Calculated properties

- AlIn2Ga3N6 (No. 8): LAK (remark: doubtful: it includes the strain energy of another functional's geometry) enthalpy of mixing ΔH_mix from the P31m end members AlIn5N6 and AlGa5N6 53.48 meV atom⁻¹